Computed values

r2SCAN run on platinum dialuminide [Fm3̄m], Iᵢ, energetically most favorable site, I dislodges Pt and takes its place, 8 Al and 1 Pt around I, host Pt moved off regular sites finished: I Bader charge = -1.11 e, QTAIM atomic basin volume of I = 34.2 Å3